Computed values

Crystal & Method & Remark & Inverse interface capacitance with frozen ions [m²/F] & Added equivalent oxide thickness with frozen ions [Å] \\
\hline
orthorhombic Si$_2$N$_2$O(100) on a MoS$_2$ monolayer substrate & r²SCAN+rVV10 & carriers leaked into the film; an idealized interface; this method failed its lab check & -0.9 & -0.3 \\